Calculated properties

Calculations on the (100) Zr₂V₃Si₄ surface (P2₁/c) with RPBE (remark: on (100), C next to Si, V and Zr, O to V and Zr) yield a RPBE energy barrier for dissociative chemisorption of CO(g) of 0.13 eV.